DFT results

## polar orthorhombic HfO2 (space group Pca2_1) with 3.12% of the cations replaced by Al and 1.56% of the anions replaced by H, fully relaxed (zero stress), one Hf31AlO63H SQS realization, single ferroelectric domain, Voigt axes 1 ∥ long lattice vector and 3 ∥ P counted from fluorite
r2SCAN meta-GGA results
remark: not checked against measurements
d33: -1.9 pm/V
d31: -4.2 pm/V
d32: -1.7 pm/V
d15: -4.2 pm/V
d24: 6.4 pm/V
effective d33,f of a film clamped by its substrate, along c: -3.60 pm/V